Simulation summary

Q: What does mBEEF give for a Te$_{\mathrm{Ag}}$ (q = 0) center in tetragonal Ag2 Hg1 Sn1 Te4 (I$\bar{4}$2m) (32-site supercell, all Δμ = 0 relative to the elemental phases) (remark: doubtful: it includes the strain energy of another functional's geometry)?
A: The E$_{f}$ is 1.55 eV.

Task: estimate the DFT-HSE06 result for the (110) surface of Pd2Cu2Sn (C2/m) (10.1 Å film) (remark: doubtful: it includes the strain energy of another functional's geometry).
Answer: surface energy γ 1.38 J/m2

Q: What does DFT-PBEsol give for NbCrP (P-62m)?
A: The magnetic moment is 0.05 μ_B/atom.

Q: What does DFT-PBEsol give for orthorhombic Ni1 V1 (Cmmm)?
A: The N(E) within ~0.4 eV of E$_{F}$ is 0.955 states/eV per atom.

Q: What does HSE03 give for a two-dimensional structure of monoclinic Hf5 S1 Se8 Te1 (Cm) (1 layer thick)?
A: The calculated minimum direct energy gap is 1.739 eV.

Q: What does DFT (LDA) give for Cu substituting for Mg in MgZrSb2 (P-3m1) (1 in 9)?
A: The N(E) within ~0.4 eV of E$_{F}$ is 0.351 states/eV per atom.

Q: What does DFT-r2SCAN give for the (100) surface of CeRh2Ge2 (I4/mmm) (4.1 Å film)?
A: The N(E) within ~0.2 eV of E$_{F}$ is 1.210 states/eV per atom.

Q: What does DFT (LDA) give for a (001) thin film of Al3 Mn4 (~10 Å slab cut parallel to {100} of the cubic parent structure, with In occupying the outermost Al sites)?
A: The magnetic moment is 0.00 μ_B/atom.

Task: estimate the DFT-HSE06 result for trigonal Al2 Ba1 O8 Ti2(10$\bar{1}$1) (P$\bar{3}$) (d$_{slab}$ = 8.2 Å).
Answer: calculated minimum direct energy gap 5.764 eV

Q: What does DFT-PBEsol give for tetragonal Ag2 Pt3(110) (I4/mmm) (d$_{slab}$ = 5.9 Å)?
A: The surface energy γ is 1.81 J/m2.

Task: estimate the DFT-HSE06 result for tetragonal Cu1 Ni3(110) (P4/mmm) (d$_{slab}$ = 7.0 Å).
Answer: calculated E$_{g}$ 0.00 eV

Task: estimate the HISS result for orthorhombic Ag1 As1 S1(001) (Pnma) (d$_{slab}$ = 11.8 Å).
Answer: workfunction 5.17 eV